Calculated properties

ZnCaLiF6 [P312, no. 149], constrained to the LiSrZnF6 lattice by r2SCAN meta-GGA (remark: doubtful: a missing or small moment may come from starting with too little spin, or none) → electronic DOS in a window of about ±0.2 eV centered on the Fermi energy 1.094 states/eV per atom